{"compound": "Sc₅Zr₂B₁₃", "space_group": "No. 6", "method": "r2SCAN", "mean atomic volume [Å3/atom]": 10.7}